Ca3La3Sn2 [Pmmm], -4.5% biaxial strain in the (001) plane, other dimensions held by optB88-vdW -> electronic density of states near the Fermi level (within about 0.2 eV) 0.923 states/eV per atom, total energy per atom referenced to zero strain 41.18 meV atom⁻¹, average in-plane stress (tensile positive) -4.954 GPa
rock-salt LaTe [Fm-3m] by DFT (r2SCAN) -> electronic density of states near the Fermi level (within about 0.2 eV) 0.671 states/eV per atom, average band velocity magnitude at EF 6.729 10⁵ m/s